With RPBE//rev-vdW-DF2, we obtain for the decomposition of Si2H6* to SiH3SiH2* + H* over silicon-terminated tetragonal MoSi2(112) with preadsorbed oxygen (7.3 atoms/nm²) (1.24 nm² cell) (remark: not checked against measurements; the surface itself rearranges; the layer rearranges into a lower form than its reference; the layer has a lower arrangement that the search missed; may include a further rebuilding of the surface) a ΔrE for separately adsorbed species of -0.84 eV. Calculations on the CH3C adlayer on the Si-terminated NbSi2(10-12) surface (1.53 nm² cell) with rev-vdW-DF2 (remark: not checked against measurements; the surface itself rearranges; lies above a mixture of thinner and denser layers in rev-vdW-DF2) yield an average formation energy per adsorbate at a coverage of 5.2 nm⁻², relative to gas-phase CH4 and H2 of 1.75 eV and an average formation energy per adsorbate at a coverage of 9.1 nm⁻², relative to gas-phase CH4 and H2 of 2.16 eV. With HSE06 (relaxed in HSE06), we obtain for fluorine substituting for oxygen in amorphous indium zinc oxide with In:Zn = 5:1 (at an O site originally bonded to Zn at 1.97 Å, Zn at 2.01 Å, In at 2.16 Å, In at 2.18 Å) (remark: a learned potential made the glass; not checked against measurements; one site in one model) a (1-/1+) transition level below the conduction band of -1.25 eV. With rev-vdW-DF2, we obtain for the dissociation of adsorbed AlHCl into adsorbed AlCl and H on Ru(0001) (remark: this method missed its lab check) an Ea from the adsorbed reactant of 0.04 eV. Calculations on a ruthenium substitutional on gallium in wurtzite GaN (P63mc) (net spin 0 μB at charge +1 and 1 μB at charge 0) with HSE06 hybrid DFT yield a generalized coordinate change ΔQ, charge states +1/0 of 1.52 amu^½ Å and a maximum displacement of any atom between the q = +1 and q = 0 geometries of 0.14 angstrom. With rev-vdW-DF2, we obtain for SiH4 adsorbed on Si-terminated PtSi(011) (axes b < a < c) an adsorption-induced change in zero-point energy of 0.03 eV, a q_ads (Bader) of -0.02 e, a Δφ on adsorption at 1.58 nm² per adsorbate of -0.03 eV and a highest-frequency harmonic mode of the adsorbate of 2173 1/cm. Calculations on the removal of one surface atom as RhO2(g) on Rh(100) + 7.0 O/nm² (adsorbed on the bare surface) (1.15 nm² cell) with rev-vdW-DF2//r2SCAN+rVV10 (remark: not checked against measurements; an upper bound) yield a removal energy at the easiest site found, with any ligands taken from the surface of 6.25 eV. Calculations on gaseous ReF5 with ωB97M-V//ωB97X-D3(BJ) (remark: the singlet is spin-contaminated, so the true gap may be twice this; strong spin-orbit coupling is left out) yield a ΔEST (singlet minus triplet) of 37.5 kJ mol⁻¹.